Zn4O3Te (I-42m)
functional: MACE-MPA-0 (machine-learned potential)
G_VRH: 32.26 GPa
aggregate Young's modulus Y (VRH): 86.19 GPa
second-order elastic constant C11: 114.0 GPa
second-order elastic constant C12: 72.08 GPa
second-order elastic constant C13: 76.10 GPa
second-order elastic constant C33: 110.5 GPa

Hf5Mn4Ru (P4/mmm)
functional: DFT (LDA)
remark: doubtful
G_VRH: 77.65 GPa
aggregate Young's modulus Y (VRH): 204.2 GPa
second-order elastic constant C11: 337.0 GPa
second-order elastic constant C12: 102.1 GPa
second-order elastic constant C13: 108.5 GPa
second-order elastic constant C33: 341.9 GPa